Calculated properties

Crystal  Symmetry  System  Theory  Remark  Result
InGaZnO4 (indium gallium zinc oxide)  P2/m  Cr substitutional on Ga, Ga and Zn ordered in rows, charge +2, spin 1/2, about Cs symmetry, nucleus: Cr with 5 O at 1.63 to 2.15 Å, part of the defect and with the most spin  r2SCAN on HSE06 geometries  not checked against measurements  ⁵³Cr quadrupole coupling constant -26.9 MHz
monoclinic HfO2  P21/c  Cr on Hf's site, charge +2, spin 1, about C1 symmetry, nucleus: Cr with 6 O at 1.65 to 2.18 Å, part of the defect and with the most spin  PBEsol on HSE06 geometries  not checked against measurements; a lower, rearranged state exists; not a gapped ground state in this method; the sign means little, as η is near 1  ⁵³Cr quadrupole coupling constant 11.3 MHz
diamond cubic elemental silicon  -  Cr on a lattice site, charge 0, spin 1, about Td symmetry, nucleus: Cr with 4 Si at 2.44 to 2.45 Å, part of the defect and with the most spin  HSE06  not checked against measurements; may be spin-contaminated  ⁵³Cr quadrupole coupling constant 0.00 MHz
β-trisilicon tetranitride  P6_3/m  Cr substitutional on Si, charge -1, spin 3/2, about Cs symmetry, nucleus: Cr with 4 N at 1.89 to 1.91 Å, part of the defect and with the most spin  HSE06  not checked against measurements; the sign means little, as η is near 1  ⁵³Cr quadrupole coupling constant 32.3 MHz; EFG asymmetry parameter η 0.93